compound & space group & case & functional & remark & result \\
\hline
m-hafnium oxide & - & Zr atom occupying a Hf lattice site complexed with a Sc atom occupying a Hf lattice site, charge 0, spin 1/2, about C1 symmetry, nucleus: O with 2 Hf at 2.02 to 2.11 Å and 1 Sc at 2.06 Å, 2.77 Å from the atom with the most spin & r2SCAN on HSE06 geometries & in a test radical the isotropic part was over 25% off the all-electron value & isotropic hyperfine interaction with the oxygen-17 nucleus -9.92 MHz; electron–nuclear dipolar coupling constant T for ¹⁷O (A∥ = A$_{iso}$ + 2T) -9.28 MHz \\
α-alumina & R-3c & Si atom occupying an Al lattice site complexed with a Mg atom occupying an Al lattice site, charge +1, spin 1/2, about C1 symmetry, nucleus: O with 4 Al at 1.88 to 2.04 Å, 2.47 Å from the atom with the most spin & DD-PBE0 on HSE06 geometries & - & isotropic hyperfine interaction with the oxygen-17 nucleus -22.7 MHz; electron–nuclear dipolar coupling constant T for ¹⁷O (A∥ = A$_{iso}$ + 2T) -25.1 MHz; oxygen-17 quadrupole coupling constant (QCC) -1.06 MHz; spin-up minus spin-down electron count in the atom's Voronoi cell 0.142 electrons \\
monoclinic zirconia & - & La atom occupying a Zr lattice site complexed with a Ge atom occupying a Zr lattice site, charge 0, spin 1/2, about C1 symmetry, nucleus: O with 1 Ge at 1.87 Å, 1 O at 2.15 Å, 1 Zr at 2.17 Å and 1 La at 2.52 Å, 2.15 Å from the atom with the most spin & HSE06 & a lower, rearranged state exists & isotropic hyperfine interaction with the oxygen-17 nucleus -63.0 MHz; electron–nuclear dipolar coupling constant T for ¹⁷O (A∥ = A$_{iso}$ + 2T) -67.0 MHz; oxygen-17 quadrupole coupling constant (QCC) 7.25 MHz; η 0.34; spin-up minus spin-down electron count in the atom's Voronoi cell 0.409 electrons; integrated s spin density inside the atomic PAW sphere 0.010 electrons \\
β-gallium oxide & C2/m & Li atom occupying a Ga lattice site complexed with a Ca atom occupying a Ga lattice site, charge 0, spin 1/2, on the Ga site with 4 O at a mean 1.84 Å and the Ga site with 6 O at a mean 2.00 Å, about C1 symmetry, nucleus: O with 1 O at 1.31 Å, 1 Ga at 2.18 Å and 1 Ca at 2.43 Å, with the most spin & PBEsol on HSE06 geometries & - & isotropic hyperfine interaction with the oxygen-17 nucleus -22.6 MHz; electron–nuclear dipolar coupling constant T for ¹⁷O (A∥ = A$_{iso}$ + 2T) -80.9 MHz; oxygen-17 quadrupole coupling constant (QCC) 14.0 MHz; spin-up minus spin-down electron count in the atom's Voronoi cell 0.477 electrons \\